Calculated properties

Within LC-ωPBE-D3(BJ)/SMD//B3LYP-D4, OH⁻-mediated Ge–O bond scission in the GeO2 model cluster Ge(OH)3-OGe(OH)3 in water (6 further explicit waters, etchant at 1 mol/L, associative path) (remark: this method missed its lab check) is found to have a Gibbs energy barrier at 25 °C (largest rise from the reactants or any minimum reached first) of 19.3 kJ/mol and a log10 of the Eyring rate per bond in s⁻¹ (25 °C, 1 mol/L of etchant) of 9.4.

Within r2SCAN-D4/SMD//B3LYP-D4 with no outer waters, the aqueous equilibrium [Ag(C3H4N2)(H2O)2]⁺ + C3H4N2 ⇌ [Ag(C3H4N2)2]⁺ + 2 H2O (ligand, in any protonation state: imidazole) (remark: the same calculation in ωB97M-V/SMD missed its lab check; the method's mean absolute error on like measurements is 10.1 log units) is found to have a log10 of the binding constant at 25 °C of 7.4.

Within HSE06 ΔSCF on r2SCAN geometries, the metal atom (of those within 4 Å) whose 1s level changes most at interstitial H (charge +1) in amorphous InGaZnO4 with a low mass density of 5.24 g cm⁻³ (remark: not checked against measurements; a learned potential made the glass; some sites aren't minima in HSE06; some sites include a lasting rearrangement of the glass) is found to have a scatter (1σ) of the core-level Ga 2p binding-energy shift (over 13 sites where that is Ga) of 0.23 eV.

Within HSE06, substitutional Os on the Zr site (OsZr) in monoclinic zirconia (charge -1, spin 1/2, about C1 symmetry, nucleus: Zr with 7 O at 2.06 to 2.26 Å, 3.19 Å from the atom with the most spin) (remark: hardly checked against measurements for such a metal; the isotropic part lacks core polarization) is found to have an axial ⁹¹Zr hyperfine coupling b (A∥ = a + 2b) of -0.60 MHz.

The complex formed by a H interstitial and substitutional F on the O site (H_i–F_O) in hafnon (hafnium silicate) (charge -1, spin 1/2, about C1 symmetry, nucleus: Si with 1 H at 1.47 Å, 3 O at 1.65 to 1.67 Å and 1 F at 1.98 Å, 3.59 Å from the atom with the most spin) was studied in DD-PBE0 on HSE06 geometries (remark: this charge is never the stable one), where its net spin on the atom (in its Voronoi cell) equals 0.019 electrons.

The reaction SiH3(g) + H* → SiH4(g) (abstraction by a radical) at a surface Si atom that is rebonded to a step on H-covered Si(001)-2×1 with rebonded SB steps (4.73 nm² cell) was studied in transition-state theory on RPBE//r2SCAN+rVV10 (remark: r2SCAN+rVV10 missed its lab check on barriers; a barrierless path may exist), where its log10 of the rate of crossing the barrier in s⁻¹ (from the gas at 1 Torr, per free site, 400 °C) equals 3.0, its log10 of the rate of crossing the barrier in s⁻¹ (from the gas at 1 Torr, per free site, 600 °C) equals 3.4, its log10 of the rate of crossing the barrier in s⁻¹ (from the gas at 1 Torr, per free site, 800 °C) equals 3.7 and its log10 of the rate of crossing the barrier in s⁻¹ (from the gas at 1 Torr, per free site, 1000 °C) equals 3.9.

the loss of H from cyclo[CH2CH2CHCHCH](a) to yield CpH(a) + H(a) on NiAl (Al-terminated (100) surface) was studied in harmonic transition-state theory on r2SCAN+rVV10//rev-vdW-DF2 (remark: the same calculation in rev-vdW-DF2 missed its lab check on barriers; the barrier may be too low, as DFT didn't follow the whole path), where its log10 of the forward rate constant in s⁻¹ (200 °C) equals 4.8, its log10 of the forward rate constant in s⁻¹ (300 °C) equals 6.3, its log10 of the forward rate constant in s⁻¹ (400 °C) equals 7.4 and its log10 of the backward rate constant in s⁻¹ (300 °C, per site at unit coverages) equals 2.2.

Co at a substitutional site (CoC) in carbon (Fd-3m) (charge -1, spin 1, about C3v symmetry, nucleus: C with 4 C at 1.54 to 1.56 Å, 2.94 Å from the atom with the most spin, mean of 3 alike) was studied in PBEsol on HSE06 geometries, where its isotropic ¹³C hyperfine coupling a equals 5.10 MHz, its axial ¹³C hyperfine coupling b (A∥ = a + 2b) equals 0.40 MHz and its net spin on the atom (in its Voronoi cell) equals 0.012 electrons.

Within binary-encounter-Bethe (BEB) theory on G0W0 levels//ωB97X-D3(BJ), gaseous Ga(Me-amd) (name: (N,N'-dimethylacetamidinato)gallium) (remark: not checked against measurements) is found to have an electron-impact ionization rate coefficient (Maxwellian electrons, kT = 2 eV) of 1.1e-15 m³/s, an electron-impact ionization rate coefficient (Maxwellian electrons, kT = 3 eV) of 6.4e-15 m³/s, an electron-impact ionization rate coefficient (Maxwellian electrons, kT = 5 eV) of 3.2e-14 m³/s and an electron-impact ionization rate coefficient (Maxwellian electrons, kT = 10 eV) of 1.5e-13 m³/s.

The complex formed by a Si antisite on the C site and a Si antisite on the C site (SiC–SiC) in 4H-silicon carbide (P63mc) (4H polytype, charge +1, spin 1/2, on the hexagonal site of C and the hexagonal site of C, about Cs symmetry, nucleus: Si with 4 C at 1.86 to 1.89 Å, 3.75 Å from the atom with the most spin, mean of 2 alike) was studied in r2SCAN on HSE06 geometries (remark: the isotropic part lacks core polarization), where its isotropic ²⁹Si hyperfine coupling a equals -3.26 MHz and its axial ²⁹Si hyperfine coupling b (A∥ = a + 2b) equals -0.73 MHz.

an O vacancy with added H near the interface of Al-doped HfO2/SiO2 on Si(001) (0.5 Å into the amorphous SiO2 from interface 2, the first interface of SiO2 with HfO2) was studied in HSE06 (remark: one site in one model), where its net spin moment (charge state 0) equals 1 μB, its length of the H atom's shortest bond, to Si (charge state 0) equals 1.475 Å, its intrinsic atomic orbital (IAO) charge of the H atom (charge state 0) equals -0.19 e and its largest Hirshfeld spin of one atom, on Si (charge state 0) equals 0.58 μB.

initially bare GaAs(110), after adsorbing 8.9 HCl per nm² (1.35 nm² cell) was studied in r2SCAN+rVV10 (remark: a rebuilt layer, which a real surface needn't reach), where its mean Bader charge before the modification (lifted surface As bonded to 3 H of the added atoms) equals -0.63 e and its mean Bader charge after the modification (lifted surface As bonded to 3 H of the added atoms) equals 0.77 e.

Within r2SCAN+rVV10, an MFM capacitor at 0 V (ferroelectric: Pca21 Hf0.5Zr0.5O2 (111), both electrodes: Pt (111)) (6 cation planes thick, ordered alloy, fcc Pt strained to fit the film, abrupt single-domain model, polarization counted from cubic fluorite, with 1/2 O added and 1/2 H added for each outermost cation at its top interface, polarized toward the top interface) (remark: not checked against measurements) is found to have a mean out-of-plane polar cation-anion offset in the bulk of 0.17 Å.

the reaction Rh(C2H4)2(Cp)* → Rh(C2H4)(Cp)* + C2H4* on Rh(211) precovered with 1.7 (Cp) per nm² (1.78 nm² cell) was studied in r2SCAN+rVV10//rev-vdW-DF2 (remark: the same calculation in rev-vdW-DF2 missed its lab check on clean surfaces' barriers; the layer rearranges into a higher form than its reference, and a lower one may exist; an adsorbate's ring lies on the surface, and has nearly left its metal; an adsorbed state may be short-lived; the search may have missed a lower arrangement of the layer; the slab's lower magnetic state isn't used), where its activation barrier from the adsorbed reactant equals 0.01 eV.

Within RPBE ΔSCF on r2SCAN+rVV10 geometries, a surface Ru atom (bonded to 3 H and 9 Ru, and to Al of the adsorbate; level with the adsorbate-free surface's top heavy atom) beside intact adsorbed AlH3(NMe3) on ruthenium (0001) bearing a complete H adlayer in the fcc positions (coverage 0.99 per nm²) (remark: its lab check passed, but had no case like this) is found to have a core-level Ru 3d5/2 binding energy (from the Fermi level, calibrated to one measured line) of 279.59 eV and a core-level Ru 3d5/2 binding-energy shift (relative to the substrate's own line) of -0.40 eV.

free-standing puckered SnSe ML with F at one Se site was studied in dielectric-dependent range-separated hybrid r2SCAN (remark: one charge is never the lowest in HSE06 (negative U); such values missed their lab check), where its transition level above valence band (+1/0) equals 1.48 eV, its transition level below conduction band (+1/0) equals 0.71 eV, its transition level relative to the vacuum level (+1/0) equals -3.60 eV, its transition level above valence band (0/-1) equals 1.25 eV, its transition level below conduction band (0/-1) equals 0.94 eV and its transition level relative to the vacuum level (0/-1) equals -3.83 eV.

An In atom (bonded to 5 O; 3.53 Å from the defect) at interstitial H (charge -1; as H on metal; nearest metals Ga at 1.5 Å, Ga at 2.8 Å, Ga at 3.0 Å, Ga at 3.3 Å and In at 3.4 Å) in non-crystalline In-Ga oxide of metal composition In:Ga = 1:2 was studied in r2SCAN (remark: such values missed their lab check, which had only other elements; a learned potential made the glass; usually not the lowest form at this charge), where its quadrupole coupling C_Q of ¹¹⁵In equals -220 MHz and its field-gradient asymmetry η equals 0.68.

Within r2SCAN with HSE06 band edges, Au on Ga's site in luzonite Ga3AlAs4 (P-43m) (an ordered alloy) (remark: a lower state may be missing) is found to have a highest stable charge of 0.00 e.

Within rev-vdW-DF2, MoOCl4 adsorbed on Mo(110) already carrying 5.3 CO adsorbates per square nanometre (1.12 nm² cell) (remark: this method missed its lab check on clean surfaces; a pose with a barely broken bond is lower; an adsorbed state may be short-lived; it may split as it lands) is found to have an adsorption energy (negative if bound) of -5.10 eV and a change in adsorption energy from the clean surface (positive if weaker) of 0.97 eV.

Within r2SCAN+rVV10, a shorted FeCAP made of (111)-oriented Pca21 Hf0.5Zr0.5O2 and Ru(0001) electrodes (6 cation planes thick, ordered alloy, hcp Ru strained to fit the film, abrupt single-domain model, polarization counted from cubic fluorite, with Hf in place of all the outermost cations at its top interface, polarized away from the top interface) (remark: not checked against measurements) is found to have an out-of-plane zero-field polarization of the structure in the film's middle (counted from cubic fluorite) of 35.4 μC/cm², an electric displacement field in the film's middle of 36.3 μC/cm², an out-of-plane strain in the film's middle (relative to the bulk at the same in-plane lattice) of 0.0 % and a mean out-of-plane polar cation-anion offset in the bulk of 0.17 Å.

Within rev-vdW-DF2//r2SCAN+rVV10, the ligand transfer O* + MoF6 → O-MoF5* + F*, which hands F to a top Al atom (originally bonded to 3 O) on bare a-Al2O3 (1.11 nm² cell) (remark: not checked against measurements; a higher saddle may lie on the way; a ligand has nearly transferred in the adsorbed state; one patch of a glass that a learned potential made) is found to have an activation barrier (from the adsorbed state) of 0.09 eV.

Within B3LYP-D4/C-PCM, the GaP model cluster Ga(OH)2(H2O)-PH2 at the second transition state of its gallium–phosphorus bond scission by H3PO4 in aqueous medium (6 further explicit waters, etchant at 1 mol/L, a path on which the metal first binds the new group; at this point: H transfer) is found to have a Ga-P distance (bond to the leaving group) of 2.370 Å and a magnitude of the imaginary frequency of 1125 cm-1.

a 5-layer stack of H-MoTe2 in AbA BcB CaC BcB CaC stacking (sites lettered from the bottom, anions in capitals) was studied in optB86b-vdW (remark: not checked against measurements; sensitive to the choice of valence shells), where its interlayer binding energy (per interface) equals 24.93 meV/Å².

the reaction Ir(Me-amd)(CO)2* → Ir(CH3NC(CH3)NCH2)(CO)2* + H* on Ir(111) precovered with 6.2 CN per nm² (1.61 nm² cell, Me-amd: N,N'-dimethylacetamidinate) was studied in optB88-vdW//rev-vdW-DF2 (remark: the same calculation in rev-vdW-DF2 missed its lab check on clean surfaces' barriers; the layer rearranges into a higher form than its reference, and a lower one may exist; the search may have missed a lower arrangement of the layer; it binds differently on the clean surface; the clean surface's cell may differ in width; the top lies below the separated reactants or products), where its energy of the transition state less that on the clean surface, both relative to the gas equals -0.43 eV.